(001)-oriented Sr2AgZn surface in #38; DFT (r2SCAN); surface energy σ: 0.39 J m⁻²
(010)-oriented Y2IrO6 surface in #19; DFT (r2SCAN); surface energy σ: 1.11 J m⁻²
Ga2VO4 in Imma, (110) surface; r2SCAN+U+rVV10; surface energy σ: 1.28 J m⁻²
(110)-oriented AgCuCdSiS4 surface in #82; DFT (r2SCAN); surface energy σ: 0.57 J m⁻²
(001)-oriented Ge3TeSe2 surface in #36; r2SCAN+rVV10; surface energy σ: 0.14 J m⁻²
(010)-oriented Hg2InBi5 surface in #8; r2SCAN+rVV10; surface energy σ: 0.40 J m⁻²
(01-12)-oriented RhCu2 surface in #164; DFT (r2SCAN); surface energy σ: 1.98 J m⁻²
(102)-oriented Cu2InBS4 surface in #82; DFT (r2SCAN); surface energy σ: 0.48 J m⁻²